Computed values

compound  space group  theory  theoretical spin-resolved band gap (one channel) [eV]
SrMn7O12  Im-3  HSE06  4.77